{"compound": "MgAuIn2", "space_group": "Cmcm, orthorhombic", "method": "r2SCAN meta-GGA", "ρλ figure of merit along the worst transport axis [×10⁻¹⁶ Ω m²]": 18.3}
{"compound": "Cu2FeInS4", "space_group": "I-42m, tetragonal", "method": "r2SCAN meta-GGA", "E_f [eV atom⁻¹]": -0.57}
{"compound": "FeNi2", "space_group": "C2/m", "method": "r2SCAN meta-GGA", "Fe 3d orbital occupancy per atom": 6.6, "EF-referenced center of mass of the occupied Fe 3d partial DOS [eV]": -3.36, "Ni 3d orbital occupancy per atom": 8.8, "EF-referenced center of mass of the occupied Ni 3d partial DOS [eV]": -2.40}
{"compound": "Ti4SiBi2", "space_group": "I4/mcm, tetragonal", "method": "r2SCAN meta-GGA", "electric field gradient Vzz at Bi [×10²¹ V/m²]": -11.6, "asymmetry parameter of the electric field gradient at Bi": 0.11, "absolute value of the nuclear quadrupole coupling constant of bismuth [MHz]": 119, "highest nuclear quadrupole resonance frequency of bismuth [MHz]": 19.8}
{"compound": "Cs3ScNp2Se6", "space_group": "C2/m, monoclinic", "method": "HSE06 hybrid DFT", "computed smallest valence-to-conduction band separation at the same k-point [eV]": 1.66}
{"compound": "Pu2TiF8", "space_group": "C2/m, monoclinic", "method": "r2SCAN+U", "Pu spin moment magnitude (with SOC) [Bohr magnetons]": 4.32, "Ti spin moment magnitude (with SOC) [Bohr magnetons]": 1.18}
{"compound": "AgGaPoSe", "space_group": "I212121, orthorhombic", "method": "r2SCAN+rVV10", "distance to the convex hull [meV per atom]": 63, "crystal binding energy relative to isolated atoms [eV atom⁻¹]": 3.12, "mass density [g cm⁻³]": 6.83, "formation energy with SOC [eV atom⁻¹]": -0.238}
{"compound": "Tl2BiSbTe4", "space_group": "P2/m, monoclinic", "method": "r2SCAN+rVV10", "minimum Sb–Te interatomic distance [Å]": 3.10, "minimum Bi–Te interatomic distance [Å]": 3.14, "minimum Tl–Te interatomic distance [Å]": 3.35}
{"compound": "LaCu2InO4", "space_group": "P-3m1, trigonal", "method": "r2SCAN shifted to the HSE06 gap", "computed absorption onset energy minus bandgap [eV]": 0.77, "direct optical absorption onset E_onset at 10 μm⁻¹ [eV]": 4.65, "direct absorption coefficient at 589 nm [per μm]": 0.00, "ideal PCE at 0.5 μm absorber thickness (direct transitions only) [%]": 8.5}
{"compound": "Pb2(HF2)(PF6)F2", "space_group": "P-1, triclinic", "method": "r2SCAN+rVV10", "H 1s orbital occupancy per atom": 0.3, "occupied H 1s band centre relative to the VBM [eV]": -6.46, "F 2p orbital occupancy per atom": 5.6, "occupied F 2p band centre relative to the VBM [eV]": -3.22}
{"compound": "Nb8In", "space_group": "I4/mmm, tetragonal", "method": "r2SCAN meta-GGA", "shear modulus [GPa]": 36.2, "tensile modulus [GPa]": 101, "Poisson's ratio σ": 0.40, "mass density [g cm⁻³]": 8.58, "inverse volume compressibility [GPa]": 164, "Ranganathan–Ostoja-Starzewski anisotropy index": 0.97}
{"compound": "LaDy3S6", "space_group": "P21/m, monoclinic", "method": "r2SCAN shifted to the HSE06 gap", "long-wavelength refractive index": 2.49, "ε∞": 6.19, "n at 589 nm": 2.66, "double refraction at long wavelengths": 0.024, "birefringence at 589 nm": 0.030, "direct optical absorption onset E_onset at 1 μm⁻¹ [eV]": 2.57}
{"compound": "Pd2MnGa", "space_group": "I4/mmm, tetragonal", "method": "r2SCAN meta-GGA", "ρλ figure of merit along the worst transport axis [×10⁻¹⁶ Ω m²]": 18.8}
{"compound": "MgZnW2N4", "space_group": "P-3m1, trigonal", "method": "r2SCAN meta-GGA", "electron effective mass mn* (density of states) [mₑ]": 2.4, "NC (300 K) [cm^-3]": 9.5e+19, "spacing of the two lowest CBs [eV]": 1.13, "valence-band hole effective mass [mₑ]": 0.58, "m*_DOS,h [mₑ]": 0.59, "valence-band effective DOS at 300 K [cm^-3]": 1.1e+19}
{"compound": "BaIr4Si4", "space_group": "I4/m, tetragonal", "method": "r2SCAN meta-GGA", "bulk modulus K [GPa]": 169}
{"compound": "KSrTiBr6", "space_group": "Cc, monoclinic", "method": "r2SCAN+U+rVV10", "a-axis electron effective mass [mₑ]": 6.8, "conduction-band effective mass along b [mₑ]": 20}
{"compound": "CuInGa", "space_group": "P42/mmc, tetragonal", "method": "r2SCAN meta-GGA", "Ga 4s orbital occupancy per atom": 1.2, "EF-referenced center of mass of the occupied Ga 4s partial DOS [eV]": -6.06, "Ga 4p orbital occupancy per atom": 2.1, "EF-referenced center of mass of the occupied Ga 4p partial DOS [eV]": -3.37}
{"compound": "ZnHfO3", "space_group": "R-3c", "method": "r2SCAN shifted to the HSE06 gap", "ordinary refractive index at 589 nm": 2.05, "index of refraction for c-polarized light (589 nm)": 2.02}
{"compound": "La6Ir2Se3S", "space_group": "C2/m, monoclinic", "method": "r2SCAN+rVV10", "average net Bader charge per La atom [e]": 1.58, "average net Bader charge per Ir atom [e]": -1.94, "average net Bader charge per Se atom [e]": -1.37, "average net Bader charge per S atom [e]": -1.45}
{"compound": "RhPdAl", "space_group": "I4mm", "method": "r2SCAN meta-GGA", "atomic volume [Å³ per atom]": 13.9}
{"compound": "Ni2Pt6Ga", "space_group": "P42/mnm, tetragonal", "method": "r2SCAN meta-GGA", "Ni 3d orbital occupancy per atom": 8.7, "EF-referenced center of mass of the occupied Ni 3d partial DOS [eV]": -1.94, "Pt 5d orbital occupancy per atom": 9.0, "EF-referenced center of mass of the occupied Pt 5d partial DOS [eV]": -3.50, "Ga 4s orbital occupancy per atom": 1.1, "EF-referenced center of mass of the occupied Ga 4s partial DOS [eV]": -8.09}
{"compound": "Cs2CaP2O6", "space_group": "R-3m, rhombohedral", "method": "r2SCAN meta-GGA", "mh* (ab plane) [mₑ]": 2.8, "hole eff. mass (c direction) [mₑ]": 0.91}
{"compound": "Ac2Ni2I", "space_group": "P-6m2, hexagonal", "method": "r2SCAN+rVV10", "R at λ = 450 nm [%]": 42, "R at λ = 550 nm [%]": 44, "R at λ = 633 nm [%]": 44, "R at λ = 650 nm [%]": 46}
{"compound": "KYZnCl6", "space_group": "P-31c, trigonal", "method": "r2SCAN+rVV10", "mn* parallel to the (001) plane [mₑ]": 1.2, "electron effective mass along [001] [mₑ]": 9.2}